DFT results

Within r²SCAN, Ir2NiLa (No. 166) is found to have a per-atom electron population of the occupied Ir(5d) states of 7.9 and a DOS-weighted average of E − EF over occupied Ir 5d states of -2.90 eV. NpScRb2Te4 (No. 10) was studied in r²SCAN+rVV10, where its per-atom electron population of the occupied Rb(4p) states equals 6.0, its occupied Rb 4p band center relative to the valence band maximum equals -12.00 eV, its per-atom electron population of the occupied Sc(3d) states equals 1.6, its occupied Sc 3d band center relative to the valence band maximum equals -2.49 eV, its per-atom electron population of the occupied Np(6d) states equals 2.0 and its per-atom electron population of the occupied Np(5f) states equals 4.2. Ca3GeAs4 (No. 62) was studied in r²SCAN+rVV10, where its per-atom electron population of the occupied Ge(4s) states equals 1.3, its occupied Ge 4s band center relative to the valence band maximum equals -9.67 eV, its per-atom electron population of the occupied Ge(4p) states equals 2.6, its per-atom electron population of the occupied As(4s) states equals 1.7, its occupied As 4s band center relative to the valence band maximum equals -10.41 eV and its per-atom electron population of the occupied As(4p) states equals 4.2. Within r²SCAN+rVV10, ZnCdTeSe (No. 160) is found to have a per-atom electron population of the occupied Te(5p) states of 5.1, an occupied Te 5p band center relative to the valence band maximum of -2.34 eV, a per-atom electron population of the occupied Se(4p) states of 5.1 and an occupied Se 4p band center relative to the valence band maximum of -3.17 eV. BiInAu (No. 12) was studied in r²SCAN+rVV10, where its per-atom electron population of the occupied Bi(6s) states equals 1.9, its DOS-weighted average of E − EF over occupied Bi 6s states equals -10.78 eV, its per-atom electron population of the occupied Bi(6p) states equals 3.2 and its DOS-weighted average of E − EF over occupied Bi 6p states equals -2.75 eV. Within r²SCAN, BiNdO4 (No. 13) is found to have a per-atom electron population of the occupied Nd(5d) states of 1.1, an occupied Nd 5d band center relative to the valence band maximum of -2.25 eV, a per-atom electron population of the occupied Bi(6s) states of 1.1, an occupied Bi 6s band center relative to the valence band maximum of -8.47 eV, a per-atom electron population of the occupied Bi(6p) states of 1.1 and an occupied Bi 6p band center relative to the valence band maximum of -3.67 eV. Within r²SCAN, Lu6Ge4O17 (No. 13) is found to have a per-atom electron population of the occupied Lu(5d) states of 1.1, an occupied Lu 5d band center relative to the valence band maximum of -2.73 eV, a per-atom electron population of the occupied Lu(4f) states of 14, an occupied Lu 4f band center relative to the valence band maximum of -1.69 eV, a per-atom electron population of the occupied Ge(4s) states of 0.5 and an occupied Ge 4s band center relative to the valence band maximum of -6.99 eV. Al12RhY4 (No. 229) was studied in r²SCAN, where its per-atom electron population of the occupied Y(4d) states equals 2.5, its DOS-weighted average of E − EF over occupied Y 4d states equals -2.36 eV, its per-atom electron population of the occupied Rh(4d) states equals 8.5, its DOS-weighted average of E − EF over occupied Rh 4d states equals -3.08 eV, its per-atom electron population of the occupied Al(3p) states equals 2.1 and its DOS-weighted average of E − EF over occupied Al 3p states equals -3.14 eV. Bi2Rh2Y (No. 59) was studied in r²SCAN, where its per-atom electron population of the occupied Y(4d) states equals 2.0, its DOS-weighted average of E − EF over occupied Y 4d states equals -2.71 eV, its per-atom electron population of the occupied Rh(4d) states equals 8.5, its DOS-weighted average of E − EF over occupied Rh 4d states equals -2.35 eV, its per-atom electron population of the occupied Bi(6s) states equals 1.7 and its DOS-weighted average of E − EF over occupied Bi 6s states equals -11.44 eV. Sn6Co4Ca (No. 121) was studied in r²SCAN, where its per-atom electron population of the occupied Co(3d) states equals 8.1, its DOS-weighted average of E − EF over occupied Co 3d states equals -1.77 eV, its per-atom electron population of the occupied Sn(5s) states equals 1.5, its DOS-weighted average of E − EF over occupied Sn 5s states equals -7.85 eV, its per-atom electron population of the occupied Sn(5p) states equals 2.8 and its DOS-weighted average of E − EF over occupied Sn 5p states equals -3.66 eV. Li2GaBO4 (I-4) was studied in r²SCAN, where its per-atom electron population of the occupied O(2p) states equals 5.0 and its occupied O 2p band center relative to the valence band maximum equals -2.20 eV. PtZnNa2O4 (No. 10) was studied in r²SCAN, where its per-atom electron population of the occupied Zn(3d) states equals 9.9, its occupied Zn 3d band center relative to the valence band maximum equals -4.99 eV, its per-atom electron population of the occupied Pt(5d) states equals 7.7, its occupied Pt 5d band center relative to the valence band maximum equals -4.26 eV, its per-atom electron population of the occupied O(2p) states equals 5.1 and its occupied O 2p band center relative to the valence band maximum equals -3.75 eV. Within r²SCAN, LaCs3F7 (No. 8) is found to have a per-atom electron population of the occupied Cs(5p) states of 5.9, an occupied Cs 5p band center relative to the valence band maximum of -4.73 eV, a per-atom electron population of the occupied La(5d) states of 0.9, an occupied La 5d band center relative to the valence band maximum of -1.41 eV, a per-atom electron population of the occupied La(4f) states of 0.2 and an occupied La 4f band center relative to the valence band maximum of -0.63 eV. Within r²SCAN+rVV10, SnAu2BaSe3S (No. 1) is found to have a per-atom electron population of the occupied Sn(5p) states of 2.0, a per-atom electron population of the occupied Se(4p) states of 4.7, an occupied Se 4p band center relative to the valence band maximum of -3.19 eV, a per-atom electron population of the occupied S(3p) states of 4.8 and an occupied S 3p band center relative to the valence band maximum of -3.46 eV. rhenium heptafluoride (ReF7) (No. 2) was studied in r²SCAN+rVV10, where its per-atom electron population of the occupied Re(5d) states equals 3.4, its occupied Re 5d band center relative to the valence band maximum equals -5.33 eV, its per-atom electron population of the occupied F(2p) states equals 5.4 and its occupied F 2p band center relative to the valence band maximum equals -2.29 eV. Li2NaPS4 (No. 121) was studied in r²SCAN, where its per-atom electron population of the occupied P(3p) states equals 2.8, its per-atom electron population of the occupied S(3p) states equals 4.9 and its occupied S 3p band center relative to the valence band maximum equals -1.95 eV. Within r²SCAN, InAg2Ac2 (No. 65) is found to have a per-atom electron population of the occupied In(5s) states of 1.2, a DOS-weighted average of E − EF over occupied In 5s states of -5.35 eV, a per-atom electron population of the occupied In(5p) states of 2.2 and a DOS-weighted average of E − EF over occupied In 5p states of -1.65 eV. Within r²SCAN+rVV10, Cd2CaCs2Se4 (No. 12) is found to have a per-atom electron population of the occupied Cs(5p) states of 6.0, an occupied Cs 5p band center relative to the valence band maximum of -8.22 eV, a per-atom electron population of the occupied Cd(4d) states of 10, an occupied Cd 4d band center relative to the valence band maximum of -8.09 eV, a per-atom electron population of the occupied Se(4p) states of 5.3 and an occupied Se 4p band center relative to the valence band maximum of -1.55 eV. Within r²SCAN, Ni3In (P63/mmc) is found to have a per-atom electron population of the occupied Ni(3d) states of 8.9, a DOS-weighted average of E − EF over occupied Ni 3d states of -1.74 eV, a per-atom electron population of the occupied In(5s) states of 1.3, a DOS-weighted average of E − EF over occupied In 5s states of -6.52 eV, a per-atom electron population of the occupied In(5p) states of 2.5 and a DOS-weighted average of E − EF over occupied In 5p states of -3.78 eV. SrGd2PdO5 (P4/mbm) was studied in r²SCAN, where its per-atom electron population of the occupied O(2p) states equals 5.0 and its occupied O 2p band center relative to the valence band maximum equals -2.69 eV. Within r²SCAN, Al6ScLa (No. 187) is found to have a per-atom electron population of the occupied La(5d) states of 2.8, a DOS-weighted average of E − EF over occupied La 5d states of -2.20 eV, a per-atom electron population of the occupied La(4f) states of 0.1, a DOS-weighted average of E − EF over occupied La 4f states of -1.34 eV, a per-atom electron population of the occupied Sc(3d) states of 1.9 and a DOS-weighted average of E − EF over occupied Sc 3d states of -1.59 eV. Within r²SCAN+U, NiCrV4O12 (P1) is found to have a per-atom electron population of the occupied O(2p) states of 4.8 and an occupied O 2p band center relative to the valence band maximum of -4.76 eV. Within r²SCAN, InPd2Sr6 (No. 71) is found to have a per-atom electron population of the occupied Pd(4d) states of 9.7, a DOS-weighted average of E − EF over occupied Pd 4d states of -2.73 eV, a per-atom electron population of the occupied In(5s) states of 1.7, a DOS-weighted average of E − EF over occupied In 5s states of -5.04 eV, a per-atom electron population of the occupied In(5p) states of 3.4 and a DOS-weighted average of E − EF over occupied In 5p states of -0.99 eV. demicheleite-(Br) (bismuth sulfobromide) (No. 62) was studied in r²SCAN+rVV10, where its per-atom electron population of the occupied Bi(6s) states equals 1.9, its occupied Bi 6s band center relative to the valence band maximum equals -9.56 eV, its per-atom electron population of the occupied Bi(6p) states equals 2.1, its per-atom electron population of the occupied S(3p) states equals 4.6, its occupied S 3p band center relative to the valence band maximum equals -1.85 eV and its per-atom electron population of the occupied Br(4p) states equals 5.4.